Compound; System; Theory; Remark; Highest single-atom vibrational wavenumber with all other atoms frozen [1/cm]; ν̃_E (intermediate-stiffness axis, all other atoms fixed) [1/cm]; Lowest vibrational wavenumber from the single-atom partial Hessian (all other atoms frozen) [1/cm]
2H-MoS2; N atom occupying a S lattice site next to a N atom occupying a S lattice site, 2H polytype, at the measured lattice, charge 0, D3h symmetry, atom: one of the defect's two N, with 1 N and 3 Mo as neighbours; r²SCAN; the structure may be metastable in r2SCAN; 639; 636; 590